{"formula": "W2HfSnSe8", "sg": "C2/m", "xc": "GGA-PBEsol", "average volume per atom [A^3/atom]": 23}